With r2SCAN+rVV10, we obtain for a C atom (in C5H3F6O2; bonded to 2 C and O) of reacted hexafluoroacetylacetone (enol) (turned into C5H3F6O2 (with H from the slab, on Si)) on H-terminated Si(111) (one H per top-layer Si atom) (surface coverage 0.87 nm⁻²) (remark: other products may be lower) a shortest C-C bond distance of 1.34 Å, a longest C-C bond distance of 1.51 Å, a C–O bond length of 1.34 Å and a vertical distance above the highest heavy atom of the adsorbate-free surface of 3.6 Å.
With r2SCAN+rVV10, we obtain for a C atom (bonded to 2 C and N, and to Ir of the surface) of intact adsorbed aniline on bare Ir(111) slab (surface coverage 0.98 nm⁻²) a shortest C-C bond distance of 1.44 Å, a longest C-C bond distance of 1.47 Å, a C–N bond length of 1.45 Å, a carbon–iridium bond distance to the surface of 2.18 Å and a vertical distance above the highest heavy atom of the adsorbate-free surface of 2.0 Å.
With r2SCAN+rVV10, we obtain for a C atom (in a molecule with no bond to the surface; bonded to 3 C and Hf; one of 2 alike) of intact adsorbed Hf(MeCp)2Me(OMe) on amorphous SiO2 with a surface Si-CH3 density of 4.1 nm⁻² (surface coverage 0.69 nm⁻²) (remark: one small patch, and a learned potential made the glass) a shortest C-C bond distance of 1.41 Å, a longest C-C bond distance of 1.49 Å, a C–Hf bond length of 2.55 Å and a vertical distance above the highest heavy atom of the adsorbate-free surface of 3.3 Å.
Calculations on a C atom (in C9H15Pt; bonded to 3 C and Pt) of the adsorbed product of the step Pt(MeCp)Me3 → C9H15Pt* + H* (Pt(MeCp)Me3 dissociates at a C-H bond of the ring's methyl) on bare Ru(0001) slab (surface coverage 0.99 nm⁻²) with r2SCAN+rVV10 (remark: the product may have lower forms) yield a shortest C-C bond distance of 1.45 Å, a longest C-C bond distance of 1.46 Å, a C–Pt bond length of 2.48 Å and a vertical distance above the highest heavy atom of the adsorbate-free surface of 2.2 Å.